Simulation summary

crystal	space group	case	functional	density of electronic states g(E) within roughly 0.4 eV on either side of the Fermi level [states/eV per atom]
LaTi<sub>2</sub>AlO<sub>6</sub>	No. 26	neutral vacancy on the oxygen sublattice (site 1 of 4), simulation box of 40 atoms	BEEF-vdW	0.518